Simulation summary

When Na2PdS2 (sodium palladium sulfide) [Cmc21] is calculated with DFT (PBEsol), the cell volume per atom is 19.7 Å³ per atom.